transition-state theory on r²SCAN+rVV10 run on isolated Cu adatom at an Sb-alloyed A-type step edge on Cu(111) (Sb in alternate edge sites) (remark: this method missed its lab check on barriers; the adatom is metastable, as it's lower once it enters or rearranges the surface; the added element's arrangement is assumed; the prefactor is assumed, and may be tenfold off) finished: step-edge exchange rate per path for adatom descent at 25 °C = 92000 s⁻¹, step-edge exchange rate per path for adatom descent at 100 °C = 2.7e+06 s⁻¹, step-edge exchange rate per path for adatom descent at 250 °C = 1.3e+08 s⁻¹, step-edge exchange rate per path for adatom descent at 400 °C = 1.1e+09 s⁻¹